Crystal  Space group  System  Functional  Remark  Result  observed
Ga5As2Sb3  Cm  neutral As vacancy (site 1 of 2), 30-atom cell  HSE06  -  calculated widest gap in the density of states around E_F 0.276 eV; calculated E_LUMO − E_HOMO 0.000 eV  -
In2 Mg1 Po4  I-42m, no. 121  (101) surface plane, 5.7 Å thick film  r2SCAN+D3(BJ)-ATM  -  EA 4.3 eV  -
MgRh4Ge6  I-42m  -  PET-OMAD-S (machine-learned potential)  -  atomic volume 17 Å3/atom  -
Ge1 Sb4 Zn3  I-42m, no. 121  -  r2SCAN+SOC  -  mean density of states in a window of roughly ±0.4 eV centred on E_F 0.439 states/eV per atom  -
Al5 As7 In3 P1  Cm, no. 8  Si on the Al site (site 2 of 5), sublattice concentration 1/15  BLYP+D3  doubtful: it includes the strain energy of another functional's geometry  energy of substitution 2.1 eV  -
Mo6 Nb5 Ta1  Immm, no. 71  (001) surface plane, 13.5 Å thick film  PBEsol  -  work function φ 4.6 eV  -
Cu1 S4 Ti1 Zr1  Imma, no. 74  neutral vacant Cu site, supercell size: 28 atoms  r2SCAN  -  mean density of states in a window of roughly ±0.4 eV centred on E_F 0.442 states/eV per atom  -
As2 O2 Sr2 Zn3  I4/mmm, no. 139  (100) surface plane, 4.1 Å thick film  PBEsol  -  calculated minimum direct band gap 0.501 eV  -
S6 Sn1 Ta1 V1  Cm, no. 8  two-dimensional structure, 1L nanosheet  r2SCAN+D3(BJ)  -  mean NN distance 2.430 Å; separation of the outermost nuclei along the surface normal 2.905 Å; length of lattice vector a 3.481 Å; unit cell dimension b 18.47 Å  -
Ag2 B1 S4 Sb1  Pmn2_1, no. 31  -  r2SCAN+D3(BJ)  -  calculated widest gap in the density of states around E_F 1.309 eV; calculated E_LUMO − E_HOMO 1.309 eV  -
cuprous oxide (Cu2O)  P4_32_12, no. 96  (100) surface plane, 3.7 Å thick film  HISS  doubtful: a label or description may not fit the structure that was computed  calculated band-gap energy 1.8 eV  bulk Cu2O (phase not stated): band gap 2.17 eV (yellow series, forbidden transition)
Au1 Bi6 Ni2 Pt1  Pm, no. 6  -  r2SCAN  -  K_0 65 GPa  -
Ba2 H1 I1 O1  C2/m, no. 12  (100) surface plane, 6.1 Å thick film  HSE06  -  calculated band-gap energy 4.1 eV  -
Mo3 S1 Se7 W1  P3m1, no. 156  neutral Se self-interstitial, supercell size: 36 atoms  evGW0@r2SCAN  -  calculated widest gap in the density of states around E_F 0.779 eV; calculated E_LUMO − E_HOMO 0.779 eV  -
N2 Ti2 W1 Zr1  Amm2, no. 38  -  PET-OMAD-S (machine-learned potential)  -  atomic volume 13 Å3/atom  -
Fe3 Pt1  I4/mmm, no. 139  (100) surface plane, 5.5 Å thick film  HISS  -  calculated band-gap energy 0.0 eV  -
Ag3Cu  R-3m  -  r2SCAN  -  length of lattice vector a 2.850 Å; c-axis lattice parameter 27.20 Å; density 10.08 g/cm³; mean NN distance 2.727 Å; minimum atomic pair distance r_min 2.685 Å  -
Ti2NbMo5  I4/mmm  Zr substituting for Nb, 1 in 4  r2SCAN  -  mean density of states in a window of roughly ±0.4 eV centred on E_F 1.024 states/eV per atom  -
Po  R-3m  neutral C interstitial, 32-atom cell, from the pure elements  optB88-vdW  doubtful: it includes the strain energy of another functional's geometry  formation energy E_f 5.2 eV  -
Ge1 Sc1 Se1  P4/nmm, no. 129  -  r2SCAN  -  atomic volume 20 Å3/atom  -
Ga3 Mg3 Pd2 Rh1  P-62m, no. 189  -  HISS  -  mean density of states in a window of roughly ±0.4 eV centred on E_F 0.284 states/eV per atom  -
Ga1 Pd1 Y1  Pnma, no. 62  (001) surface plane, 3.8 Å thick film  r2SCAN+SOC  doubtful: it includes the strain energy of another functional's geometry  γ_surf 1.4 J m⁻²  -
K4Ag2SbBi  Amm2  -  SevenNet-l3i5 (machine-learned potential)  -  K_0 16 GPa  -
GdFe2B2  I4/mmm  (100) surface, 3.6 Å film  HISS  doubtful: it includes the strain energy of another functional's geometry  γ_surf 1.2 J m⁻²  -